Simulation summary

Calculations on an O atom (bonded to 3 In and 1 Ga; 3.37 Å from the defect) at interstitial H (charge -1; as H on metal; nearest metals In at 1.7 Å, Zn at 2.5 Å, Ga at 2.7 Å, Ga at 2.7 Å and Ga at 3.6 Å) in amorphous InGaZnO4 (cooled at 3 K/ps) with r2SCAN (remark: not checked against measurements; a learned potential made the glass; usually not the lowest form at this charge; includes a lasting rearrangement of the glass; without the cell's charged background, about 0.2 eV higher per unit of positive charge; with the core hole its sign may differ) yield an initial-state oxygen 1s core-electron binding energy minus its mean value in the film without defects of 0.65 eV and an O 1s BE shift (initial state only, same atom, defective minus pristine) of -0.06 eV.
With B2GP-PLYP-D3(BJ)//ωB97X-D3(BJ), we obtain for gaseous TiF(NH3) (name: amminefluorotitanium) (remark: a ground state's spin is unsure) an electronic energy of the doublet relative to the quartet of 0.03 eV.
Calculations on Te on Si's site next to a vacancy of Si in diamond cubic Si [Fd-3m] (net spin 2 μB at charge 0 and 1 μB at charge -1) with r2SCAN (remark: the spin is unsure; such values missed their lab check) yield a relaxation energy in charge state 0, from the equilibrium geometry of charge state -1 of 0.17 eV, a S (q = 0, from the q = -1 geometry) of 12, an effective phonon frequency ħΩ for charge state 0 in the 0/-1 configuration coordinate diagram of 14 meV, a relaxation energy in charge state -1, from the equilibrium geometry of charge state 0 of 0.14 eV, a S (q = -1, from the q = 0 geometry) of 10 and an effective phonon frequency ħΩ for charge state -1 in the 0/-1 configuration coordinate diagram of 13 meV.
With PBE0-D3(BJ)/SMD//B3LYP-D4, we obtain for the aqueous cleavage of the Si-Si bond of Si(BH3⁻)(SiH3)(OH)-SiH3 (a cluster model of silicon with boron) by HF (1 M etchant, +3 explicit H2O, direct reaction, no adduct formed) (remark: this method missed its lab check; in ωB97M-V/SMD it lies below a neighboring minimum, so is no barrier from that side) a ΔG(TS2, 2 H transfers) vs. separated reactants at 25 °C of 58.2 kJ/mol.
With PBEsol on r2SCAN geometries, we obtain for Si migration by the vacancy mechanism in NiAl [Pm-3m] (on Al's site, paired with a vacancy of Al) (remark: not checked against measurements; an upper bound; activation energies built on it missed their lab check) an activation energy for migration in three dimensions of 1.94 eV and a peak energy of the highest impurity–vacancy exchange step, measured from the most strongly bound impurity–vacancy pair of 1.92 eV.
Calculations on the gas-phase reaction SiCl2(CO)⁻ → SiCl(CO) + Cl⁻ with ωB97M-V//ωB97X-D3(BJ) (remark: not checked against measurements) yield a dissociation energy at 0 K of 1.62 eV.
With r2SCAN+rVV10, we obtain for Mo(CO)6 adsorbed on a free sheet of graphene (coverage 0.77 per nm², intact) (remark: not checked against measurements) an adsorbate binding energy Eb (more negative = stronger binding) of -0.41 eV.
With r2SCAN, we obtain for an O atom (bonded to 2 In, 1 Ga and 1 Zn; 3.94 Å from the defect) at an O vacancy holding one H (charge +1; as H on metal; the missing O was bonded to 3 In; nearest metals In at 2.1 Å, In at 2.1 Å, In at 2.1 Å, Ga at 3.5 Å and In at 3.8 Å) in amorphous In-Ga-Zn-O (In:Ga:Zn = 3:1:1) (remark: such values missed their lab check; a learned potential made the glass) a C_Q(¹⁷O) of -2.65 MHz and an asymmetry parameter of the nuclear quadrupole interaction of 0.71.
With r2SCAN, we obtain for germanium triphosphide (GeP3) [R-3m] (at the r2SCAN equilibrium geometry) an average Fermi velocity of 8.53 ×10⁵ m/s.
Calculations on CCCCC adsorbed on the Mo(321) surface with rev-vdW-DF2 yield a Bader net charge Q_ads of -3.15 e, a Δφ on adsorption at 1.11 nm² per adsorbate of 0.22 eV and a top harmonic vibrational frequency of the adsorbed species of 1103 cm-1.
Calculations on the reaction C2H2(g) → C2H2* (addition to dangling bonds; one C atom bonds to the bare site) at a bare C atom at a step's edge on otherwise H-covered 4H-SiC(0001) with bilayer steps (a neighbouring C bears H, 2.62 nm² cell) with rev-vdW-DF2//r2SCAN+rVV10 (remark: r2SCAN+rVV10 missed its lab check on barriers) yield a forward reaction barrier from the adsorbed state of 0.27 eV, a transition-state energy relative to the separated reactants of 0.07 eV, an energy barrier of the reverse step of 0.94 eV and an energetic span of the reaction path (largest rise from any state to a later one) of 0.27 eV.
With transition-state theory on rev-vdW-DF2//r2SCAN+rVV10, we obtain for MoCl5 adsorbed on a full inhibitor layer of C6H6 (bound by C6H6 → C6H5* + ½ H2; 2.7 per nm²), less one molecule per cell, on clean W(110) (1.48 nm² surface unit cell) (remark: not checked against measurements; its electronic state is in doubt; with estimated vibrations) an activation energy of non-dissociative desorption at 400 °C (Arrhenius) of 5.35 eV, a common logarithm of k_des in s⁻¹ for the molecularly adsorbed species leaving intact at 250 °C of -32.9, a common logarithm of k_des in s⁻¹ for the molecularly adsorbed species leaving intact at 400 °C of -21.4 and a common logarithm of k_des in s⁻¹ for the molecularly adsorbed species leaving intact at 550 °C of -14.1.
With CCSD(T)//ωB97X-D3(BJ), we obtain for dissociative electron attachment to gas-phase SiHFBr yielding SiHF⁻ + Br (remark: not checked against measurements) a thermodynamic energy threshold E_thr at 0 K of 1.91 eV.
Calculations on an O atom (bonded to 2 Si at 1.60 to 1.62 Å with an angle of 166°; 0.9 Å into the amorphous SiO2 from the interface at the Si face (0001) of 4H-SiC) in a stack of SiO2/4H-SiC (polar faces) with r2SCAN ΔSCF on HSE06 geometries (remark: atoms' shifts narrowly missed their lab check; one small model of the interface) yield an O 1s core-level shift with respect to the mean binding energy in the a-SiO2 interior of -0.57 eV.
Calculations on interfacial Si in the Ir(111)/Ta-TaN(0001) coincidence interface (Ta-terminated TaN, WC structure type) (Γ = 1/1.02 atoms/nm², 16:13 interface supercell, twisted by 13.9°, TaN lattice strained 2.7% and 2.7%) with PBEsol (remark: the same calculation in r2SCAN missed its lab check; an idealized interface, with no sites tried inside the TaN; the conductor would break within itself first) yield a Δ(2γ_int) per solute atom in the Rice-Wang model, solute on the Ir fracture surface (negative = embrittling) of -0.79 eV.
With r2SCAN, we obtain for the complex formed by a carbon-for-aluminum substitution and an oxygen vacancy defect in alpha-alumina (charge +3, C1 symmetry, atom: the defect's C, with 3 O as neighbours) a largest eigenvalue of the on-site force-constant matrix (all other atoms held fixed) of 73.9 eV/Å², a middle eigenvalue of the on-site force-constant matrix with all other atoms held fixed of 69.9 eV/Å² and an on-site IFC (softest axis, other atoms fixed) of 22.4 eV/Å².
With r2SCAN+rVV10, we obtain for the reaction O-H* + RuO4 → O-RuO3(OH)* at a full inhibitor layer of (dimethylamino)trimethylsilane (bound by SiMe3(NMe2) + H* → SiC3H9* + C2H7N; 2.8 per nm²), less one molecule per cell, on OH-terminated amorphous SiO2 (4.1 OH nm⁻²) (1.45 nm² surface unit cell) (remark: not checked against measurements; one patch of a glass that a learned potential made; the slab has a lower form) a transition-state energy relative to the separated reactants of 0.98 eV, a transition-state energy relative to the adsorbed state of 1.47 eV, a shift of the transition-state energy by the inhibitor, inhibited less uninhibited surface, each at its best site of 0.34 eV and an energy change of reaction from isolated reactants to adsorbed products of 0.64 eV.
With LAK + Landauer transport, we obtain for C at the Σ = 9 (221)[1-10] symmetric tilt grain boundary in fcc Ir (interstitial occupancy, solute areal density of 1.13×10¹⁴ cm⁻²) (remark: the same calculation in r2SCAN missed its lab check on pure metals' clean boundaries; may not be converged) a ΔRA relative to the clean boundary of 0.036 fΩ m², a resistance-area product of 0.711 fΩ m², a 1 − T̄ (T̄ = mean electron transmission probability) of 57.8 % and a Landauer conductance divided by cross-sectional area of 0.8133 ×10¹⁵ S/m².
With rev-vdW-DF2, we obtain for SiCl2I adsorbed on Si-terminated HfSi(210) (axes b < c < a) a closest Cl(ads)–Hf(surf) contact of 2.61 Å, a closest Si(ads)–Hf(surf) contact of 2.64 Å, a closest I(ads)–Hf(surf) contact of 2.99 Å, a longest Cl–Si bond in the adsorbed species of 2.31 Å and a r(Si–I) within the adsorbate of 2.75 Å.
With rev-vdW-DF2, we obtain for the dissociation of adsorbed CH2C(O)CHC(CH)O into adsorbed CH2C(O)CHC(C)O and H on Ru(10-11) (remark: this method missed its lab check) an activation energy (Ea) relative to the adsorbed reactant state of 0.46 eV.
With r2SCAN, we obtain for an O atom (bonded to 4 Zn; 2.30 Å from the defect) at an O vacancy (charge +2; the missing O was bonded to 4 Zn; nearest metals Zn at 2.1 Å, Zn at 2.4 Å, Zn at 2.5 Å, Zn at 2.9 Å and Ga at 3.0 Å) in amorphous Ga-Zn mixed oxide with a molar Ga-to-Zn ratio of 1:2 (remark: not checked against measurements; a learned potential made the glass; includes a lasting rearrangement of the glass; without the cell's charged background, about 0.2 eV higher per unit of positive charge; with the core hole its sign may differ) an initial-state oxygen 1s core-electron binding energy minus its mean value in the film without defects of 0.09 eV and an O 1s BE shift (initial state only, same atom, defective minus pristine) of -0.03 eV.
Calculations on polar orthorhombic (Pca21) HfO2 with Mg on 3.12% of the cation sites and compensating vacancies on 1.56% of the O sites ((111) film at -1% biaxial strain, one quasi-random Hf31MgO63 cell) with r2SCAN+rVV10 (remark: not checked against measurements) yield an a-axis length of 5.201 Å, a unit-cell dimension along the b axis of 5.003 Å and a unit-cell parameter c of 5.036 Å.
With r2SCAN, we obtain for a Zn atom (bonded to 4 O; 2.54 Å from the defect) at an O vacancy (charge +2; the missing O was bonded to 4 Zn; nearest metals Zn at 2.2 Å, Zn at 2.3 Å, Zn at 2.5 Å, Zn at 2.6 Å and Zn at 2.7 Å) in amorphous In-Ga-Zn oxide (In:Ga:Zn = 1:3:6) (remark: such values missed their lab check; a learned potential made the glass) a QCC C_Q for Zn-67 of 31.8 MHz and an asymmetry parameter of the nuclear quadrupole interaction of 0.07.
Calculations on the reaction Al(iPr-amd)I* → Al(iPr-amd)* + I* on Al/Co-terminated CoAl(110) (iPr-amd: N,N'-diisopropylacetamidinate) with harmonic transition-state theory on RPBE//rev-vdW-DF2 (remark: a bond is so stretched that an adsorbate may be little more than its pieces) yield a decadic logarithm of the forward rate coefficient in s⁻¹ at 200 °C of 7.6, a decadic logarithm of the forward rate coefficient in s⁻¹ at 300 °C of 8.5 and a decadic logarithm of the forward rate coefficient in s⁻¹ at 400 °C of 9.1.